transition-state theory on r2SCAN+rVV10 (no better than guessing on published processes) predicts that the initial uptake of MoCl5 after the inhibitor N,N-dimethylaniline (100 Pa; a layer with a one-molecule gap in each cell wherever it stays) on bare Mo(110) versus amorphous Si$_3$N$_4$ with 4.3 NH$_2$ and 4.3 NH per nm² (precursor partial pressure 10 Pa) (remark: this method missed its lab check on sticking probabilities; first steps on ideal surfaces, not a film's selectivity; one patch of a glass that a learned potential made; the slab has a lower form; this approach missed its lab check on selectivity; uptake on Mo(110) may be too high; uptake on Si3N4 may be too high) has a log10(R_Mo(110)/R_Si$_3$N$_4$) for uptake at 250 °C of 0.0, a log10(R_Mo(110)/R_Si$_3$N$_4$) for uptake at 400 °C of 0.1 and a log10(R_Mo(110)/R_Si$_3$N$_4$) for uptake at 550 °C of 0.5.